Computed values

When a complex of oxygen on the arsenic site and a gallium monovacancy (O_As–V_Ga) in ZB gallium(III) arsenide (q = -2, C3v) is calculated with RPBE at r2SCAN's lattice (remark: the cell may be too small), the average O–Ga bond length (3 bonds of the defect O, 64-site supercell, single k-point) is 2.028 Å.